DFT results

Compound, Symmetry, Case, Method, Result
GaSbO₃, #148, T/K = 300, r2SCAN+rVV10, cubic forces at classical thermal displacements percent of harmonic 15; four phonon percent of heat carrying phonons scattering 3; tunnelling percent of conductivity 1
BaPtO₂, #63, negative charge carriers (e⁻), HSE06 with spin–orbit coupling, Seebeck coefficient at 300 K (doping 1e+18 per cm³) -440 μV/K; Seebeck coefficient at 300 K (doping 1e+19 per cm³) -246 μV/K; Seebeck coefficient at 300 K (doping 1e+20 per cm³) -86 μV/K; Seebeck coefficient at 300 K (doping 1e+21 per cm³) -22 μV/K
Ca₅Ga₂As₆, #55, negative charge carriers (e⁻), HSE06 with spin–orbit coupling, Seebeck coefficient at 900 K (doping 1e+18 per cm³) -215 μV/K; Seebeck coefficient at 900 K (doping 1e+19 per cm³) -364 μV/K; Seebeck coefficient at 900 K (doping 1e+20 per cm³) -192 μV/K; Seebeck coefficient at 900 K (doping 1e+21 per cm³) -40 μV/K
pyrite-type SnO₂, #205, T/K = 600, r²SCAN, frequency below which heat is carried in 100 nm grains (50%) 121 cm-1; frequency below which heat is carried in 100 nm grains (90%) 266 cm-1
Rb₂MoS₄, #62, -, r2SCAN+rVV10, vibrational free energy (50 K) 32 meV/atom; vibrational free energy (100 K) 25 meV/atom; vibrational free energy (200 K) 0.0 meV/atom; vibrational free energy (298 K) -35 meV/atom; vibrational free energy (600 K) -185 meV/atom; vibrational free energy (1000 K) -442 meV/atom
KCu₂NbS₄, #40, -, r2SCAN with spin–orbit coupling, undoped Seebeck coefficient with scattering by density of states (900 K) 450 μV/K
MnAl₂Se₃S, #1, T/K = 300, r²SCAN, cubic forces at classical thermal displacements percent of harmonic 18; four phonon percent of heat carrying phonons scattering 8; tunnelling percent of conductivity 1
KAlSiS₄, #82, T/K = 300, r2SCAN+rVV10, lattice thermal conductivity (a) 1.7 W/(m K); lattice thermal conductivity (b) 1.7 W/(m K); lattice thermal conductivity (c) 0.85 W/(m K)
M-YTaO4, C2/c, at 600 K, r²SCAN, frequency below which heat is carried in 100 nm grains (50%) 88 cm-1; frequency below which heat is carried in 100 nm grains (90%) 423 cm-1
NH₄In(C₂O₄)₂·2H₂O, #180, -, r2SCAN+rVV10, "rms displacement at 298 K (C, c) 0.134 Å; rms displacement at 298 K (C, perpendicular to c) 0.124 Å; rms displacement at 298 K (O, c) 0.188 Å; rms displacement at 298 K (O, perpendicular to c) 0.147 Å"
TaVO5, P21/c, holes, HSE, Seebeck coefficient at 900 K (doping 1e+18 per cm³) 784 μV/K; Seebeck coefficient at 900 K (doping 1e+19 per cm³) 585 μV/K; Seebeck coefficient at 900 K (doping 1e+20 per cm³) 387 μV/K; Seebeck coefficient at 900 K (doping 1e+21 per cm³) 189 μV/K
InGaSeS, P-3m1, at 600 K, r2SCAN+rVV10, lattice thermal conductivity (a) 8.6 W/(m K); lattice thermal conductivity (b) 8.6 W/(m K); lattice thermal conductivity (c) 0.76 W/(m K)
HoRu3B2, P6/mmm, -, r²SCAN, superconducting gap without 4f moments 0.57 meV; gap spread without 4f moments 110 %; London penetration depth without 4f moments 57 nm; coherence length without 4f moments 90 nm; Sommerfeld coefficient with phonon enhancement 14 mJ/(K² mol of formula units); states of both spins at Fermi level 0.58 per eV per atom
CaC4O4, I41/amd, -, r²SCAN, volume 13.5 Å³ per atom
Ba₃SrMg₄F₁₆, #8, -, r²SCAN, electron Frohlich coupling 5.38; electron polaron binding 221 meV; electron polaron mass 2.7 m_e; hole Frohlich coupling 28.8; mean longitudinal polar phonon 38 meV
LaGaOS₂, #57, -, r²SCAN, mean on site force constant (La) 114 N/m; mean on site force constant (Ga) 255 N/m; mean on site force constant (O) 205 N/m; mean on site force constant (S) 124 N/m
YAsS₄, #2, T/K = 300, r2SCAN+rVV10, cubic forces at classical thermal displacements percent of harmonic 18; four phonon percent of heat carrying phonons scattering 7; tunnelling percent of conductivity 4
CaYCuS₃, #63, -, HSE, electronic permittivity 5.81; refractive index 2.41; birefringence 0.137; reflectance below the gap 0.171; electronic polarisability 18.2 Å³ per formula unit
Sr₂CaSnSe₄, #10, p-type transport, r2SCAN with spin–orbit coupling, Seebeck coefficient at 300 K (doping 1e+18 per cm³) 472 μV/K; Seebeck coefficient at 300 K (doping 1e+19 per cm³) 281 μV/K; Seebeck coefficient at 300 K (doping 1e+20 per cm³) 137 μV/K; Seebeck coefficient at 300 K (doping 1e+21 per cm³) 70 μV/K
Mg6In2N, Fm-3m, -, r²SCAN, mean phonon frequency (Mg) 211 cm-1; mean phonon frequency (In) 91 cm-1; mean phonon frequency (N) 400 cm-1
MgZnO2, I-42d, holes, r2SCAN with spin–orbit coupling, Seebeck coefficient at 600 K (doping 1e+18 per cm³) 830 μV/K; Seebeck coefficient at 600 K (doping 1e+19 per cm³) 632 μV/K; Seebeck coefficient at 600 K (doping 1e+20 per cm³) 434 μV/K; Seebeck coefficient at 600 K (doping 1e+21 per cm³) 244 μV/K
Fe₃Ga₄, #12, T/K = 600, r²SCAN, frequency below which heat is carried (50%) 45 cm-1; frequency below which heat is carried (90%) 168 cm-1
wurtzite BeO, #186, -, r²SCAN, spontaneous polarisation 124 μC/cm²; switching barrier upper bound 156 meV/atom; polar well depth upper bound 132 meV/atom; ideal switching field upper bound 81.9 MV/cm; non-polar reference's energy above the crystal 132 meV/atom
Sb4Te3Se3, Cm, holes, HSE06 with spin–orbit coupling, Seebeck coefficient at 300 K (doping 1e+18 per cm³) 131 μV/K; Seebeck coefficient at 300 K (doping 1e+19 per cm³) 85 μV/K; Seebeck coefficient at 300 K (doping 1e+20 per cm³) 104 μV/K